Simulation summary

We ran r²SCAN on volume diffusion of hydrogen in ruthenium (remark: this method missed its lab check) and found that its migration barrier of the interstitial H is 0.52 eV.
When the +2 charge state of a peroxide created by self-trapping of holes in a-In-Zn-O (In-to-Zn ratio of 1 to 3) (on atoms within a few Å of an O site at the top of the valence band, originally bonded to Zn at 1.98 Å, Zn at 1.98 Å, In at 2.07 Å, Zn at 2.14 Å) is calculated with HSE (remark: a learned potential made the glass; not checked against measurements, and a related check on crystals missed; one site in one model), the E_CBM - E(+2/0) is 1.31 eV and the E(+2/0) - E_VBM is 0.83 eV.
When the reaction Hf(NMe2)4 → Hf(NMe2)3* + NMe2* (Hf(NMe2)4 = tetrakis(dimethylamido)hafnium) on hydroxylated monoclinic ZrO2(-111), with 4.5 bridging OH per nm² (1.33 nm² cell) is calculated with r2SCAN+rVV10 (remark: this method missed its lab check on barriers; includes a rearrangement of the surface), the activation barrier relative to the adsorbed state is 1.32 eV.
When GeH4 on α-cristobalite SiO2(101) with 2.4 trimethylsiloxy and 2.4 OH groups per nm² (associative (non-dissociative) adsorption at 0.61 nm⁻²) is calculated with ωB97M-V//r2SCAN+rVV10 (remark: not checked against measurements; one of several forms of this termination), the E_slab+ads − E_slab − E_ads,free is -0.34 eV.
We ran HSE on a Si dangling bond (backed by two Si and one O) with added F near the interface of HfO2 on Si(001) (0.5 Å into the Si from interface 1, the upper (001) face of Si against HfO2) (remark: one site in one model; the site was built around H, so may be tight; a lower structure may be missing; not checked against measurements) and found that its binding energy (positive = bound) relative to interstitial F located 7.9 Å into the Si, with the Fermi level at the Si valence band maximum is 2.58 eV, its BE vs. interstitial F at depth 7.9 Å in Si (E_F at Si midgap, positive = bound) is 3.43 eV and its energy cost of moving the bound F to an interstitial site 7.9 Å into the Si when the Fermi level lies at the Si conduction band minimum (CBM) is 3.39 eV.
When an O atom (bonded to 4 In; to 3 In without the defect; 3.56 Å from the defect) at an O vacancy (charge 0; the missing O was bonded to 2 In and 1 Zn; nearest metals In at 1.7 Å, In at 1.9 Å, Zn at 2.1 Å, In at 3.4 Å and In at 3.5 Å) in amorphous InGaZnO_x (In/Ga/Zn molar ratio 10/1/1) is calculated with HSE06 on r2SCAN geometries (remark: such values missed their lab check; a learned potential made the glass; it may ionize in a larger cell), the nuclear quadrupole coupling constant C_Q of ¹⁷O is 5.15 MHz.
We ran r2SCAN-D4//ωB97X-D3(BJ) on the gas-phase dissociative ionization e⁻ + C2Cl4 → CCl2⁺ + CCl2 + 2 e⁻ (parent molecule: tetrachloroethylene) and found that its thermodynamic threshold energy at 0 K is 13.79 eV.
When the gas-phase dissociative ionization e⁻ + Fe(C4H6)(CO)3 → Fe(CO)3⁺ + 1,3-C4H6 + 2 e⁻ (ligand: butadiene) is calculated with B2GP-PLYP-D3(BJ)//ωB97X-D3(BJ) (remark: not checked against measurements), the thermodynamic threshold energy at 0 K is 10.89 eV.
We ran CCSD(T) with measured sublimation enthalpies and rev-vdW-DF2's formation energy of the solid on the reaction 5 Ta((CH3)3CN)(N(CH3)2)3(g) + 29/2 Si2Cl6(g) → Ta5Si3(s) + 5 CH3C(CH2)CH3(g) + 10 CH3NCH2(g) + 26 SiCl2(g) + 10 HCN(g) + 35 HCl(g) and found that its Δ_rH(298 K) is 95.25 eV.
We ran B2GP-PLYP-D3(BJ)//ωB97X-D3(BJ) on the gas-phase dissociative electron attachment e⁻ + TaF4(NHMe) → TaF4 + NHMe⁻ (remark: not checked against measurements) and found that its thermodynamic threshold energy at 0 K is 3.76 eV.
When an O vacancy with 2 N replacing 2 neighboring O near the a-SiO2/a-InGaZnO4 interface (model 2) (0.5 Å from interface 1 on the amorphous InGaZnO4 side) is calculated with HSE (remark: one site in one model), the net magnetic moment (spin only) in charge state +3 is 1 μB and the maximum on-site spin moment from Hirshfeld partitioning, on N, charge state +3 is 0.80 μB.
When the aqueous cleavage of the Si-H bond of Si(OSiH3)3-H (a cluster model of silicon's native oxide) by water (helped by F⁻) (with 3 extra explicit water molecules and 1 M etchant, via an associative route) is calculated with PBE0-D3(BJ)/SMD//B3LYP-D4 (remark: this method missed its lab check; the change with temperature is unreliable), the log10 of the reaction rate per bond in 1/s from the Eyring equation at 80 °C with 1 M etchant is -2.1.